CaRuO2Se (space group P4/mmm) | DFT (PBEsol) (remark: doubtful) | spin polarization ratio near the Fermi energy: 8.07 % | largest local spin magnetic moment μ$_{spin}$: 0.178 μB
Na$_{2}$ClBr (space group R$\bar{3}$m, no. 166), ε$_{biax}$ = +1% in the (10$\bar{1}$0) plane | DFT (PBE) | cell volume per atom: 25.4 Å³/atom
Mn$_{2}$Au$_{3}$Ni$_{3}$ (space group P$\bar{4}$m2, no. 115) | r2SCAN meta-GGA (remark: doubtful) | N(E) within ~0.2 eV of E$_{F}$: 0.508 states/eV per atom | spin polarization ratio near the Fermi energy: -40.89 %
Bi2RuFeO6 (space group Pmm2) | DFT (PBEsol) (remark: doubtful) | formation energy: -1.05 eV atom⁻¹
graphite (C) (space group P63/mmc), +2% biaxial strain in the (0001) plane, other dimensions held | rev-vdW-DF2 | energy difference ΔE with respect to the unstrained lattice: 25.26 meV/atom | mean in-plane stress (negative in compression): 22.62 GPa
InGaAlP3 (space group P3m1), +2% biaxial strain in the (0001) plane | DFT (PBE) | calculated electronic band gap: 0.97 eV
MgGeO2 (space group P4mm), at 1 GPa | HSE06@PBE | calculated electronic band gap: 2.11 eV
Fe$_{6}$GaSn (space group P$\bar{6}$m2, no. 187), ferromagnetic | DFT (PBE) | calculated electronic band gap: 0.00 eV